Calculated properties

Ba2Ag6In in P-3m1; PBEsol; ΔEf: -0.17 eV atom⁻¹
In2AlN2P in Imm2; LDA (remark: doubtful: it includes the strain energy of another functional's geometry); ΔEf: -0.25 eV atom⁻¹
In7GaSe6S2 in P1, neutral V_In defect (site 4 of 7), 32-atom supercell, elemental reference states; HSE06+D3(BJ) (remark: doubtful: it includes the strain energy of another functional's geometry); energy of formation: 3.03 eV
V2NbMoTe8 in Pmm2; r2SCAN+rVV10; lattice parameter along the a axis: 3.629 angstrom; lattice parameter b: 13.78 angstrom; unit-cell parameter c: 6.278 angstrom
Mg6AuGa, (100)-oriented film, ~7 Å thick ({110} of the parent tetragonal lattice); HLE17; DOS near EF (about ±0.2 eV): 0.390 states/eV per atom
ScZr4Zn5 in P4/mmm, neutral Zr_Sc defect, 40-atom simulation cell; r2SCAN+SOC; DOS near EF (about ±0.4 eV): 0.562 states/eV per atom
BiInO3 in Pnma, (001)-oriented surface, 8.4 Å thick; LDA; calculated bandgap energy: 2.30 eV
NbRh in P2/m, Au substituting for Rh (site 2 of 2), 1 in 12; mBEEF (remark: doubtful: it includes the strain energy of another functional's geometry); substitution energy: 0.29 eV
TiMo5Pt2 in P-4m2, neutral V_Ti defect, 32-atom simulation cell; HISS; DOS near EF (about ±0.4 eV): 0.679 states/eV per atom
Ga3BP4 in Amm2, Al_B defect, 1 out of 4; mTASK; calculated largest eigenvalue gap in the neighborhood of the Fermi level: 2.096 eV; calculated gap between the highest occupied and lowest unoccupied levels: 2.096 eV
TiMoC in I41md, V substituting for Mo, 1 in 10; MACE-MPA-0 (machine-learned potential); substitution energy: -0.33 eV
V8O in P42/mnm; LDA (remark: doubtful: it includes the strain energy of another functional's geometry); ΔEf: -0.59 eV atom⁻¹
CsIBr in Cm; r2SCAN (remark: doubtful); conduction-band effective mass: 0.91 m₀
FeCoNi6 in Cmcm; HSE06 (remark: doubtful: the run may have ended in a false, metastable or unconverged electronic or spin state); magnetic moment per atom: 1.20 μ_B/atom
PdCu5 in Cmmm, (100)-oriented surface, 5.5 Å thick; optB88-vdW; work function φ: 4.82 eV
SiGe2N4 in P21/m, (010)-oriented surface, 6.0 Å thick; PBEsol; specific surface energy: 2.28 J m-2